{"formula": "Mg₂Sc₂MnS₆", "case": "(110) film, ~10 Å thick, indexed on the ordered crystal's axes", "xc": "BLYP", "calculated energy gap [eV]": 0.72}
{"formula": "NdN", "sg": "Fm-3m", "case": "(110) surface, 5.3 Å film", "xc": "DFT-PBEsol", "calculated energy gap [eV]": 0.00}
{"formula": "tetragonal Sr₂Ti₂As₂OF₂", "sg": "I4/mmm, #139", "case": "(100) face, 4.0 Å thick film", "xc": "DFT-PBEsol", "calculated energy gap [eV]": 0.00}
{"formula": "tetragonal Y₄Ga₂N", "sg": "I4/mmm, #139", "case": "(001) face, 7.4 Å thick film", "xc": "hybrid DFT (HSE06)", "calculated energy gap [eV]": 0.00}
{"formula": "tetragonal Sr₅Se₄Te", "sg": "I4/m, #87", "xc": "hybrid DFT (HSE06)", "calculated energy gap [eV]": 2.92}
{"formula": "cubic Sr₂RuH₆", "sg": "Fm3̄m, #225", "case": "(110) face, 10.6 Å thick film", "xc": "rVV10", "calculated energy gap [eV]": 1.65}
{"formula": "monoclinic BaSr₃La₂O₆", "sg": "C2, #5", "xc": "DFT (r2SCAN)", "calculated energy gap [eV]": 0.00}
{"formula": "Zr₆CO₂", "case": "(10-10) film, ~15 Å thick, indexed on the ordered crystal's axes, outermost O replaced by Se", "xc": "DFT-PBEsol", "calculated energy gap [eV]": 0.00}
{"formula": "tetragonal Ba₂Sr₂P₂O", "sg": "I4/mmm, #139", "xc": "B3PW91", "calculated energy gap [eV]": 1.73}
{"formula": "Zr2Ni2Sb", "case": "(100) film, about 10 Å thick (on the ordered crystal's own axes)", "xc": "hybrid DFT (HSE06)", "calculated energy gap [eV]": 0.00}
{"formula": "triclinic Sr₂Ni₂SbAsN", "sg": "P1, #1", "xc": "HISS", "calculated energy gap [eV]": 0.00}
{"formula": "In4GaAs4Sb", "sg": "Cm", "case": "(010) surface, 4.3 Å film", "xc": "HISS", "calculated energy gap [eV]": 2.24}
{"formula": "orthorhombic Ni₃Al", "sg": "Pmmn, #59", "case": "(001) face, 12.8 Å thick film", "xc": "HSEsol", "calculated energy gap [eV]": 0.00, "observed": "bulk Ni3Al (Cu3Au type, Pm-3m): band gap 0 eV (a metal, no gap)"}
{"formula": "Mg2GeSi2O8", "sg": "C2/m", "xc": "WC", "calculated energy gap [eV]": 3.35}
{"formula": "tetragonal Nb₄AlB", "sg": "P4/mcc, #124", "xc": "HSE12", "calculated energy gap [eV]": 0.00}
{"formula": "rhombohedral Cd₄ZnSe₂Te₃", "sg": "R3m, #160", "case": "(112̄0) face, 6.6 Å thick film", "xc": "hybrid DFT (HSE06)", "calculated energy gap [eV]": 2.30}